vanadium-doped R3m InGaZnO4 with a dopant concentration of 1.4×10²¹ cm⁻³ (11.1% of the gallium sites), crystal with separate Ga and Zn layers, neutral dopants in a periodic supercell, undoped r2SCAN lattice parameters, C_s site symmetry, without SOC
functional: TASK on r²SCAN geometries
remark: not checked against measurements; another form is close in energy, and other methods may prefer it
mean energy of the lowest minority-spin V d level in the conduction band above the valence band edge: 5.14 eV
lower edge of the lowest minority-spin V d band in the conduction band relative to the VBM: 4.87 eV
top of the lowest minority-spin V d level in the conduction band above the valence band edge: 5.25 eV
occupation of the lowest minority-spin V d level in the conduction band: 0.0 %
PDOS weight on V of the lowest minority-spin V-d conduction-band level: 71 %